Compound, Space group, System, Functional, Remark, Result
alpha-Ga2O3, R-3c, "Cr on Ga's site, neutral, 3 unpaired electrons, averaged over directions", PBEsol (partly with r2SCAN force constants) + T-matrix and Boltzmann transport, the same calculation in r2SCAN missed its lab check; leaves out scattering by the defect's spin or reorientation, lattice thermal conductivity at 300 K (1e17 defects/cm³) 15.3 W/(m K); lattice thermal conductivity at 300 K (1e18 defects/cm³) 15.2 W/(m K); lattice thermal conductivity at 300 K (1e19 defects/cm³) 15.2 W/(m K); lattice thermal conductivity at 300 K (1e20 defects/cm³) 14.9 W/(m K); lattice thermal conductivity at 300 K (1e21 defects/cm³) 13.0 W/(m K)
4H-silicon carbide, -, "Ta atom occupying a C lattice site (TaC), 4H polytype, C k site, charge state +2, 1 unpaired electron, Ta relaxed off-site, free-carrier scattering neglected, defect concentration 1×10²⁰ cm⁻³", PBEsol (partly with r2SCAN force constants) + T-matrix and Boltzmann transport, "the same calculation in r2SCAN missed its lab check on dopants that give free carriers; the defect's scattering is probably a little low; leaves out scattering by the defect's spin or reorientation; from a small supercell, whose images affect the defect strongly", lattice thermal conductivity at 300 K (perpendicular to c) 86.3 W/(m K); lattice thermal conductivity at 300 K (along c) 83.6 W/(m K)